Compound; Symmetry; Case; Method; Remark; Result
rhombohedral Al3As5BIn; R3m; -; PET-OMat-S (machine-learned potential); -; ΔH_f -0.17 eV/atom
monoclinic N3WY; Pm; -; DFT-HSE06; -; calculated band gap 1.60 eV
CsCl-type cobalt monosilicide; -; [001], [110] shear strain component = +2.25%; r²SCAN+rVV10; -; "electronic density of states near the Fermi level (within about 0.2 eV) 0.519 states/eV per atom; mean Fermi speed 2.546 10⁵ m/s; spin polarization near E_F -66.63 %; highest spin magnetic moment among all atomic sites 0.949 μ_B; strain energy per atom 1.641 meV atom⁻¹; stress in shear 2.267 GPa"
YNi4Sn; Cmmm; on the lattice of YNi4Ge; DFT-HSE06; without LO-TO splitting; highest Γ-point phonon frequency 380 cm-1